r2SCAN+U predicts that La3Cu28TiO48 (space group P1) has a net magnetic moment of 0.01 μB per atom.